| compound | space group | case | functional | remark | result |
|---|---|---|---|---|---|
| orthorhombic perovskite O3ScY (100) | - | terminated by 2 O over YO | r2SCAN meta-GGA | - | filled surface-state level above Ev 0.28 eV; surface LUMO depth below the bulk conduction band minimum 0.84 eV; mean in-plane tensile surface stress 0.7 N/m |
| As4CdGa4S | #160 | fluorine atom occupying a sulfur lattice site | r²SCAN with HSE06 band edges | - | emission FWHM at 300 K for hole capture in charge state -1 0.30 eV |
| CaPtSi (100) | #198 | terminated by Pt over Ca | r2SCAN meta-GGA | - | mean in-plane tensile surface stress -0.3 N/m |
| bixbyite In2O3 | - | migration of the arsenic interstitial, 5+ charge state | r2SCAN meta-GGA | r2SCAN's barrier changed by -0.31 eV from the smaller supercell to the larger, so it may not be converged in the cell's size; In r2SCAN a form with the displaced host atom further from the guest, or the host further rearranged, lies up to 0.2 eV below the lowest compact form | 3D migration barrier 1.33 eV |
| MoS2 | P-6m2 | - | HSE06 hybrid DFT | - | computed monolayer band gap 2.15 eV |
| LuNi0.75Co0.25O3 | Pnma | random alloy | r²SCAN+U | - | mean atomic volume 10.2 Å³ per atom |
| BaHfF6 | Cmme | S on F's site, site 8m at 0 0.07 0.16 | HSE06 hybrid DFT | further charges may be stable | (3+/+) defect level above the top of the valence band 3.54 eV; (3+/+) defect level below the bottom of the conduction band 5.98 eV; (+/0) defect level above the top of the valence band 4.29 eV; (+/0) defect level below the bottom of the conduction band 5.24 eV; (0/-) defect level above the top of the valence band 4.61 eV; (0/-) defect level below the bottom of the conduction band 4.91 eV |
| ordered ZnSe0.2S0.8 (001) | #119 | terminated by a half layer of Zn over S, Zn, S, Zn, S, Zn and Se, from the bulk band edges | r2SCAN meta-GGA | - | IP 5.71 eV |
| CuNiSbS3 | P212121 | Sn on Sb's site, in the growth that favours it most | r²SCAN with HSE06 band edges | - | defect formation energy at mid-gap 0.56 eV |
| As4BeMgSn2 | #82 | lithium atom occupying a magnesium lattice site | r²SCAN+rVV10 with HSE06 band edges | further charges may be stable | number of unpaired electrons in the 0 charge state 1; number of unpaired electrons in the -1 charge state 0.00 |
| Ba3MnNb2O9 (10-11) | #164 | terminated by a half layer of MnO2 over BaO, from the bulk band edges | r²SCAN+U | - | IP 4.06 eV |
| MnNb2Se4 (20-1) | #12 | terminated by Se over Se and Nb | r2SCAN meta-GGA | - | E_vac − EF 4.85 eV |
| CaF5In | #15 | fluorine self-interstitial | r²SCAN with HSE06 band edges | - | (+/0) defect level above the top of the valence band 1.06 eV; (+/0) defect level below the bottom of the conduction band 6.31 eV; (0/-) defect level above the top of the valence band 1.91 eV; (0/-) defect level below the bottom of the conduction band 5.46 eV |
| GaO4V | #12 | vanadium vacancy, in the growth that favours it most | r²SCAN with HSE06 band edges | - | defect formation energy at the valence band maximum (q = +3) 2.93 eV; defect formation energy at the valence band maximum (q = +2) 3.44 eV; defect formation energy at the valence band maximum (q = 0) 5.94 eV; defect formation energy at the valence band maximum (q = -1) 7.63 eV; defect formation energy at the valence band maximum (q = -2) 10.39 eV; defect formation energy at the valence band maximum (q = -4) 15.41 eV |
| B2NbNi (100) | #62 | terminated by a half layer of Ni over Nb | r2SCAN meta-GGA | - | specific surface energy 3.15 J/m2 |
| beta-O3Te | - | lithium interstitial | r²SCAN with HSE06 band edges | - | (+/0) defect level above the top of the valence band 2.88 eV; (+/0) defect level below the bottom of the conduction band 0.05 eV |
| ErMoB4 | Pbam | (100) surface, ending in B (out of ErMoB) over B, ErMo (out of ErMoB) and B | r2SCAN meta-GGA | - | B surface-atom displacement along the outward normal, referenced to the slab center -0.27 Å |
| SrSeO3 | P21/c | F on O's site, site 4e at 0.1 0.66 0.6 | DD-RSH-CAM | further charges may be stable | (+/0) defect level above the top of the valence band 3.24 eV; (+/0) defect level below the bottom of the conduction band 4.38 eV; (0/-) defect level above the top of the valence band 4.20 eV; (0/-) defect level below the bottom of the conduction band 3.42 eV |
| Ba2ZnSe3 | Pnma | (101) surface, ending in half a plane of Zn over 2 Se, from the bulk band edges | r²SCAN+rVV10 | - | IP 5.31 eV |
| alpha-CaF2 | - | sodium atom occupying a calcium lattice site next to a lanthanum atom occupying a calcium lattice site | r2SCAN meta-GGA | - | (+/0) defect level above the top of the valence band -0.09 eV; (0/-) defect level above the top of the valence band 7.86 eV |
| tetragonal O4TaY (101) | #88 | terminated by O over Y | r2SCAN meta-GGA | - | specific surface energy 1.21 J/m2 |
| Mg2O4V (110) | #141 | terminated by a half layer of Mg2O4 over V | r²SCAN+U | - | O surface-atom displacement along the outward normal, referenced to the slab center 0.21 Å; Mg surface-atom displacement along the outward normal, referenced to the slab center -0.54 Å |
| Cl4PRb | #12 | - | r²SCAN+rVV10 | - | vertical distance between the top and bottom atoms of a layer 8.13 Å; center-to-center distance between adjacent layers in the bulk 10.90 Å; shortest interatomic distance between layers 3.63 Å |
| PtRb6Sn | #38 | - | r2SCAN meta-GGA | - | total magnetic moment per atom 0.06 μ_B/atom |
| RuNbO4 | I41md | (100) surface, ending in O over O and Ru2Nb2O4 | r2SCAN meta-GGA | - | O surface-atom displacement along the outward normal, referenced to the slab center 0.12 Å |
| CaNi5 (10-11) | #191 | terminated by a half layer of Ni over Ni and CaNi2 | r2SCAN meta-GGA | - | mean in-plane tensile surface stress 0.8 N/m |
| Lu2O4Sr | #62 | zirconium atom occupying a lutetium lattice site, site 4c at 0.08 0.25 0.89 | r²SCAN with HSE06 band edges | further charges may be stable | number of unpaired electrons in the +1 charge state 0.00; number of unpaired electrons in the 0 charge state 1 |
| F2MnO (100) | #14 | terminated by O over O, from the bulk band edges | HSE06 hybrid DFT | - | conduction band minimum below the vacuum level 5.23 eV |
| Ba4O6Pt (11-20) | #167 | terminated by 2 Ba over 2 O, from the bulk band edges | HSE06 hybrid DFT | - | conduction band minimum below the vacuum level 0.05 eV |
| cubic Na3PSe4 (110) | #217 | terminated by a half layer of Na over Se | r2SCAN meta-GGA | - | mean in-plane tensile surface stress 0.5 N/m |
| FeO6Sr3Y (10-11) | #167 | terminated by a half layer of Fe over O | r²SCAN+U | - | μ_loc (topmost Fe atoms) 3.17 μB |
| BaY4Si5O17 | P21/m | interstitial H | r²SCAN with HSE06 band edges | - | (+/-) defect level above the top of the valence band 4.32 eV; (+/-) defect level below the bottom of the conduction band 2.32 eV |